Simulation summary

crystal & case & method & remark & result \\
\hline
amorphous HfO$_{2}$ film surface with an areal OH density of 6.7/nm² & reaction [C6H5N]H* + ZnEt2 → [C6H5N]ZnEt* + C2H6 (ZnEt2 = diethylzinc) at a full inhibitor layer of aniline (bound by aniline + OH* → C6H6N* + H2O; 4.2 per nm²), at a gas pressure of 10 Pa, in a 1.19 nm² simulation cell & transition-state theory on r2SCAN+rVV10 & not checked against measurements; one patch of a glass that a learned potential made; with estimated vibrations & log₁₀ of the net reaction rate per surface site (s⁻¹) at 150 °C, side reactions ignored -14.3; log₁₀ of the net reaction rate per surface site (s⁻¹) at 250 °C, side reactions ignored -11.9; log₁₀ of the net reaction rate per surface site (s⁻¹) at 350 °C, side reactions ignored -10.3 \\
bare Ru(0001) surface & reaction [C5H6O2]H* + CoCp2 → [C5H6O2]Co(C5H5)* + CpH (CoCp2 = bis(cyclopentadienyl)cobalt) at a full inhibitor layer of acetylacetone (enol) (bound by Hacac → C5H7O2* + ½ H2; 2.5 per nm²), less one molecule per cell,, at a gas pressure of 10 Pa, in a 1.57 nm² simulation cell & transition-state theory on optB88-vdW//r2SCAN+rVV10 & not checked against measurements; a structure isn't fully relaxed; from a constrained structure, not a true saddle; the final products' energy is unknown; with estimated vibrations & log₁₀ of the net reaction rate per surface site (s⁻¹) at 150 °C, side reactions ignored -20.8; log₁₀ of the net reaction rate per surface site (s⁻¹) at 250 °C, side reactions ignored -15.8; log₁₀ of the net reaction rate per surface site (s⁻¹) at 350 °C, side reactions ignored -13.4 \\
clean (100) surface of TiN & reaction Ru(EtCp)(NC4H4) → C11H12NRu* + H* (by C-H scission, on the surface's metal atoms; Ru(EtCp)(NC4H4) = (ethylcyclopentadienyl)(pyrrolyl)ruthenium) at a full inhibitor layer of aniline (bound by aniline → C6H6N* + ½ H2; 4.5 per nm²), less one molecule per cell,, A = 1.78 nm² per cell & r2SCAN+rVV10 & - & Bader partial charge on the reacting C atom in the transition-state structure -0.45 e; Bader partial charge on the reacting H atom in the transition-state structure 0.41 e \\
amorphous SiO2 with 4.1 OH per nm² & (cyclopentadienyl)tris(dimethylamido)hafnium adsorbed on a full inhibitor layer of octylphosphonic acid (bound by OctPO3H2 + OH* → PC8H18O3* + H2O; 4.1 per nm²), less one molecule per cell,, 1.45 nm² cell & optB88-vdW//r2SCAN+rVV10 & not checked against measurements; one patch of a glass that a learned potential made; the reference layer relaxed to a lower form; the slab has a lower form & energy change on adsorption of the intact molecule (negative if bound) -1.18 eV \\
bare W(110) surface & reaction HfCl4 → HfCl3* + Cl* at a full inhibitor layer of aniline (bound by aniline → C6H6N* + ½ H2; 2.7 per nm²), at a gas pressure of 10 Pa, in a 1.48 nm² simulation cell & transition-state theory on optB88-vdW//r2SCAN+rVV10 & not checked against measurements; from a constrained structure, not a true saddle; the top may be a constrained point on the way into the layer; with estimated vibrations & log k (base 10, k in s⁻¹) for the surface reaction from the adsorbed state at 250 °C 12.0 \\
Cu(100) bearing 0.5 ML of fourfold-hollow Cl in a centred (2×2) arrangement & reaction MoO2Cl2 → MoO2Cl2 (which only trades Cl with the surface, and is left with no bond to it), A = 1.01 nm² per cell & r2SCAN+rVV10 & not checked against measurements; a product has no bond to the surface, and might desorb & reaction energy with the products still adsorbed, referenced to the separated reactants -0.43 eV \\